Computed values

Mg2Ni2Si in Immm was studied in DFT-r2SCAN, where its calculated band gap equals 0.00 eV.